DFT results

| formula | case | theory | remark | CTL (+2/0) relative to the m-HfO2 VBM [eV] | thermodynamic transition level (+2/0) below the monoclinic HfO2 CBM [eV] | (+2/0) charge transition level above the a-SiO2 VBM [eV] | trap level (+2/0) below EC of a-SiO2 [eV] |
|---|---|---|---|---|---|---|---|
| O vacancy near the interface of m-HfO2(001) on a-SiO2 | 4.6 Å into the amorphous SiO2 from interface 2, at a site bonded to 2 Si | hybrid DFT (HSE06) | one site in one model; not converged with the cell's size; this method missed its lab check | 1.64 | 4.04 | 2.24 | 5.23 |